## MgIn3Sn2 (Cmmm), (010) surface, 14.3 Å film
r2SCAN results
average nearest-neighbor distance: 3.166 Å
z_max − z_min of the slab's atomic positions: 11.92 Å
minimum nearest-neighbour distance: 3.075 Å

## LaZnSi (P-6m2), (11-20) surface, 10.4 Å film
r2SCAN results
average nearest-neighbor distance: 2.645 Å
z_max − z_min of the slab's atomic positions: 8.419 Å
minimum nearest-neighbour distance: 2.377 Å

## cesium potassium mercury antimonide Cs₂K₂HgSb₂ (No. 166), (112̄0)-oriented surface, thickness t = 15.2 Å
HSE06 results
average nearest-neighbor distance: 3.257 Å
z_max − z_min of the slab's atomic positions: 13.01 Å
minimum nearest-neighbour distance: 2.663 Å

## NiYb (Pnma), (010) surface, 5.8 Å film
PBEsol results
average nearest-neighbor distance: 2.539 Å
z_max − z_min of the slab's atomic positions: 3.965 Å
minimum nearest-neighbour distance: 2.278 Å